splitting of a free WSF molecule into neutral WF and S fragments
functional: ωB97M-V//ωB97X-D3(BJ)
remark: not checked against measurements
bond strength (BDE, 0 K): 5.59 eV